{"compound": "ThRhSb", "space_group": "F-43m", "method": "r²SCAN+rVV10", "calculated band gap [eV]": 0.9}
{"compound": "SrAgP", "space_group": "P63/mmc", "method": "r²SCAN", "calculated band gap [eV]": 0.6}